DFT results

| compound | space group | theory | remark | energy difference ΔE relative to the diamond-type (A4) structure [meV atom⁻¹] |
|---|---|---|---|---|
| C | P43212 | CHGNet 0.3.0 (machine-learned potential) | - | 948.8 |
| Sn | R-3 | revTPSS | doubtful: it includes the strain energy of another functional's geometry | 15.97 |